## subsurface interstitial N under the Co/Si-terminated CoSi(100) surface, the most weakly bound atom of an adsorbed layer of 10.3 N atoms/nm² (8 per cell), with the others left on the surface, most stable site 2.15 to 4.3 Å deep
RPBE on rescaled rev-vdW-DF2 geometries results
remark: the same calculation in rev-vdW-DF2 missed its lab check on pure metals; a whole plane shifted sideways, so it may depend on the slab's size; metastable, as a structure with a displaced host atom lies over 1 eV lower; reference state: metastable, as a structure with another adatom moved lies over 1 eV lower
energy with respect to surface-adsorbed N: 1.75 eV

## interstitial N atom beneath the Mo(111) surface, the most weakly bound atom of an adsorbed layer of 9.7 N atoms/nm² (5 per cell), with the others left on the surface, most stable site up to 2.15 Å deep
RPBE on rescaled rev-vdW-DF2 geometries results
remark: the same calculation in rev-vdW-DF2 missed its lab check on pure metals; the layer reconstructs the surface, and other reconstructions may be lower; metastable, as a structure with one of the layer's atoms under the surface lies lower
energy with respect to surface-adsorbed N: 1.07 eV

## N at a subsurface interstitial site of the Si/Ti-terminated TiSi(210) surface, axes b < c < a, the most weakly bound atom of an adsorbed layer of 5.1 N atoms/nm² (5 per cell), with the others left on the surface, most stable site up to 2.15 Å deep
r²SCAN+rVV10 on rescaled rev-vdW-DF2 geometries results
remark: the same calculation in rev-vdW-DF2 missed its lab check on pure metals
energy with respect to surface-adsorbed N: 0.35 eV

## interstitial N atom beneath the Ru(10-10) surface, the most weakly bound atom of an adsorbed layer of 4.3 N atoms/nm² (3 per cell), with the others left on the surface, most stable site 2.15 to 4.3 Å deep
r²SCAN+rVV10 on rescaled rev-vdW-DF2 geometries results
remark: the same calculation in rev-vdW-DF2 missed its lab check on pure metals
energy with respect to surface-adsorbed N: 2.49 eV

## subsurface interstitial N under the Al-terminated γ-TiAl(110) surface, indices of the four-atom cell, the most weakly bound atom of an adsorbed layer of 4.4 N atoms/nm² (3 per cell), with the others left on the surface, most stable site 2.15 to 5 Å deep
BEEF-vdW on rescaled rev-vdW-DF2 geometries results
remark: the same calculation in rev-vdW-DF2 missed its lab check on pure metals
energy with respect to surface-adsorbed N: -0.84 eV